DFT results

When WVN₂ in P3m1, trigonal ([1-100], [11-20] shear strain component = +5.4%) is calculated with PW91, the near-Fermi-level density of states (DOS, window half-width ≈ 0.2 eV) is 0.826 states/eV per atom, the elastic strain energy is 7.488 meV/atom and the shear stress is 3.712 GPa.
When Sc₄CdPb in P-6m2, hexagonal is calculated with GGA-PBEsol, the volume per atom is 22 Å3/atom.